Calculated properties

an O vacancy near the interface of SiO2 on Si0.75Ge0.25(001) strained to Si, 5.7 Å into the amorphous SiO2 from interface 1, total charge 0, reaction: Si-Si + a free H atom → Si• + H-Si, or a bridge of H by RPBE (remark: one path at one site in one model; the start is hardly a minimum; not checked against measurements) => forward energy barrier 0.04 eV, reaction energy (negative = exothermic) -1.09 eV
Ge dangling bond with two Ge and one O back bonds near the Ge(001)/GeO₂ interface, 0.9 Å into the Ge from interface 1, total charge 0, reaction: Ge-F + H2O → Ge-OH + HF by hybrid DFT (HSE06) (remark: one path at one site in one model; more than one step, with one saddle converged; not checked against measurements) => forward energy barrier 0.83 eV, activation energy of the reverse reaction 0.74 eV